DFT results

We ran r2SCAN meta-GGA on Zr on Si's site at the Frank partial of interstitial type in Si (Fd-3m) (Burgers vector 1/3⟨111⟩, line along ⟨110⟩, fault plane (111), core structure: 5/7 ring, with every atom fourfold, one defect per 15.4 Å of line) and found that its dNN(Zr) at the dislocation core, q = 0 is 2.57 Å, its net atomic charge of Zr at the dislocation core from Löwdin population analysis, charge state 0 is 0.65 e, its distance of the lowest-energy site from the dislocation core centre, charge state 0 is 1.8 Å and its ΔV/V (Voronoi) of its most favorable site in the clean core (q = 0) is 5.0 %.

When W-site Zr at an edge dislocation with b ∥ ⟨100⟩ in tungsten (W) (Im-3m, No. 229) (Burgers vector ⟨100⟩, line along ⟨011⟩, glide plane (011), one defect per 8.9 Å of line) is calculated with DFT (PBEsol), the nearest-neighbor distance of Zr in the bulk is 2.77 Å and the Löwdin partial charge of Zr in bulk material is -0.08 e.